DFT results

Task: estimate the PET-OMAD-S (machine-learned potential) result for Zr₃LaN₄ (#221).
Answer: lowest optical phonon at the zone centre (negative if imaginary) -39.72 cm⁻¹

Q: What does PET-OMat-S (machine-learned potential) give for Bi₂PbZn (#122)?
A: The bulk modulus is 32 GPa.